First-principles data

Formula, Case, Functional, Remark, Potential energy change ΔV at 5.77 fs along the trajectory [eV], Potential energy change ΔV at 11.57 fs along the trajectory [eV], Potential energy change ΔV at 18.46 fs along the trajectory [eV], Potential energy change ΔV at 27.92 fs along the trajectory [eV], Potential energy change ΔV at 39.55 fs along the trajectory [eV], Potential energy change ΔV at 57.46 fs along the trajectory [eV]
amorphous SiO2 with 1.4 free OH groups per nm², "recoil ejection of Si(OH) from the surface, single trajectory, recoil energy 20.29 eV, whole Si(OH) group kicked along the outward surface normal, 3 Si–O bonds to the surface, group's Si atom 1.05 Å below the topmost atom, 1.45 nm² cell, 0 K", r2SCAN molecular dynamics, a learned potential made the glass, 2.19, 5.11, 7.82, 9.93, 11.23, 11.68